Crystal, System, Theory, Remark, Core-level C 1s binding-energy shift (relative to C bonded to 3 H and Al in gaseous AlMe3) [eV], Initial-state part of the C 1s shift (relative to C bonded to 3 H and Al in gaseous AlMe3) [eV], Final-state (screening) part of the C 1s shift (relative to C bonded to 3 H and Al in gaseous AlMe3) [eV]
"silanol-terminated SiO2 (α-cristobalite, (101) face) with 4.9 single ≡Si–OH sites per nm²", "C atom (in C2H6Al; bonded to 3 H and Al; one of 2 alike) of the adsorbed product of the step O-SiMe3* + AlMe3 → O-AlMe2* + SiMe4 (earlier: SiMe3(NMe2) binds at O-H and loses NMe2 as HNMe2), coverage 0.61 per nm²", r²SCAN ΔSCF on r²SCAN+rVV10 geometries, not checked against measurements; the product may have lower forms, -0.38, 0.23, -0.61